{"compound": "Hf3Zr2C2N3", "space_group": "I4mm, #107", "method": "r2SCAN", "calculated band gap [eV]": 0.00}
{"compound": "ordered ZnTe0.6Se0.4", "space_group": "C2, #5", "method": "HSE06", "calculated band gap [eV]": 2.27}
{"compound": "Zr8Bi", "space_group": "I4/mmm, #139", "method": "HSE06", "calculated band gap [eV]": 0.00}
{"compound": "ordered InP0.75As0.25", "space_group": "P3m1, #156", "method": "HISS", "calculated band gap [eV]": 1.41}
{"compound": "Y4Bi2AsTe", "space_group": "P2/m, #10", "method": "EV93", "calculated band gap [eV]": 0.00}
{"compound": "ordered FrZn0.5Cd0.5Sb0.75As0.25", "space_group": "Imm2, #44", "method": "HSE06", "calculated band gap [eV]": 0.00}
{"compound": "TiPdNiAu", "space_group": "I-4m2", "system": "(100) surface, 7.7 Å film", "method": "HSE06", "calculated band gap [eV]": 0.00}
{"compound": "SrPb2TeSe2", "space_group": "Imm2, #44", "method": "HSE06", "calculated band gap [eV]": 1.52}
{"compound": "AgSbS", "space_group": "Pnma, #62", "system": "(100) surface, 12.3 Å film", "method": "HSE06", "calculated band gap [eV]": 0.97}
{"compound": "InRhF6", "space_group": "C2/m, #12", "method": "HSE12", "calculated band gap [eV]": 4.73}
{"compound": "In2SnTeO8", "space_group": "Cmmm, #65", "system": "(010) surface, 7.0 Å film", "method": "HSE12s+SOC", "calculated band gap [eV]": 3.48}
{"compound": "ScMg2Cu2", "space_group": "P-1", "method": "r2SCAN", "calculated band gap [eV]": 0.00}
{"compound": "Al4TeS5", "space_group": "Imm2", "method": "HSE06", "calculated band gap [eV]": 3.52}
{"compound": "Sc2Co3Ge", "space_group": "P63/mmc, #194", "method": "WC", "calculated band gap [eV]": 0.00}
{"compound": "KGeTe3", "space_group": "P-1, #2", "system": "(001) surface, 19.6 Å film", "method": "HSEsol+SOC", "calculated band gap [eV]": 0.30}
{"compound": "Ti4C2SnPb", "space_group": "P2/m, #10", "method": "HSE12s", "calculated band gap [eV]": 0.00}